DFT results

At the r2SCAN level, interstitial S in WC in P-6m2 (most stable site, S takes a site of C and pushes that atom out, S next to 6 W and 9 C, host C displaced off the lattice sites) (remark: rough, from a coarse k-mesh) shows a relaxation volume of 16.0 Å³. At the r2SCAN ΔSCF on r2SCAN+rVV10 geometries level, a surface Ru atom (bonded to 2 H and 9 Ru; level with the adsorbate-free surface's top heavy atom) beside reacted SiH2(NEt2)2 (turned into C8H23N2Si (with H from the slab, on Ru)) on Ru(0001) slab with H adatoms in threefold fcc sites at full monolayer coverage (adsorption density 0.63 nm⁻²) (remark: its lab check passed, but had no case like this; other products may be lower) shows a Ru 3d5/2 binding energy (referenced to the Fermi level, calibrated to one measured line) of 279.65 eV, a Ru 3d5/2 chemical shift referenced to the substrate's own Ru 3d5/2 line of -0.34 eV, an initial-state term of ΔEB(Ru 3d5/2) relative to the substrate line of -0.26 eV and a relaxation contribution to the Ru 3d5/2 chemical shift with respect to the substrate peak of -0.08 eV. At the TASK level, interstitial O near the interface of HfO2/SiO2 on Si(001) (0.1 Å into the amorphous SiO2 from interface 2, the first interface of SiO2 with HfO2, bonded to 1 Hf + 1 O + 1 Si at charge 0, bonded to 1 Hf + 1 Si at charge -2) (remark: one site in one model; one charge is only metastable; the defect moves or rebonds away from this site; its depth differs with its charge; the same calculation in HSE06 missed its lab check) shows an ε(0/-2) − E_VBM, Si of -2.42 eV and an ε(-1/-2) − E_VBM, Si of -3.86 eV. At the DD-PBE0 on HSE06 geometries level, the Cu-Lu pair (Cu_i–Lu_Hf) in m-HfO2 (q = +1, S = 1/2, approximately C1 symmetry) shows a combined contribution of all copper atoms to the net spin magnetisation of 0.62 electrons, a combined contribution of all hafnium atoms to the net spin magnetisation of -0.01 electrons, a combined contribution of all lutetium atoms to the net spin magnetisation of 0.00 electrons and a combined contribution of all oxygen atoms to the net spin magnetisation of 0.39 electrons. At the r2SCAN level, manganese substituted for molybdenum at the (114)[1-10] symmetrical tilt grain boundary in C11b-structured MoSi2 (solute on the Mo site 0.5 Å away from the interface plane, boundary area of 0.81 nm² per solute atom) (remark: not checked against measurements) shows a solute binding energy relative to a substitutional site in bulk MoSi2, negative if bound of -0.39 eV. According to HISS, S on C's site in C in Fd-3m (net spin 0 μB at charge +2 and 1 μB at charge +1) (remark: such values missed their lab check) has a vertical PL energy, conduction band electron captured by the defect at q = +2 of 2.68 eV, a Franck-Condon photoionization energy for electron release from charge +1 of 3.72 eV, a photon energy of vertical emission on hole capture at charge +1, if radiative of 2.30 eV and a vertical excitation energy from the VBM to the defect level, initial charge state +2 of 3.34 eV. At the rev-vdW-DF2 level, the reaction SiH3Cl* → SiH3* + Cl* on Ni-terminated δ-Ni2Si(100) (axes b < a < c) precovered with 2.9 CH2CHCH2 per nm² (1.05 nm² cell) (remark: not checked against measurements; the layer rearranges into a higher form than its reference, and a lower one may exist) shows a surface reaction energy ΔE, each adsorbate in its own cell of -0.28 eV. At the rev-vdW-DF2 level, the reaction Al(CH3)Cl2* → AlCl2* + CH3* on Al/Cu-terminated η2-CuAl(001) (axes b < c < a) (remark: this method puts whole depositions too far uphill) shows a surface reaction energy ΔE, each adsorbate in its own cell of 0.29 eV.